Calculated properties

DD-RSH-CAM predicts that an Au interstitial (Auᵢ) in rhombohedral YOF (remark: the guest may have taken a host atom's site; this charge state isn't settled) has a shortest Au–Y bond length, q = -1 of 2.65 Å.